DFT results

Within MS2, Al₂InAs₂Sb [P3m1, #156] is found to have a directionally averaged hole effective mass (harmonic mean) of 0.190 mₑ. Within PET-MAD-S 1.6 (machine-learned potential), Al₂Ir₆B [Fm-3m, #225] is found to have a lowest zone-centre optic mode frequency (negative when imaginary) of 34.39 cm⁻¹.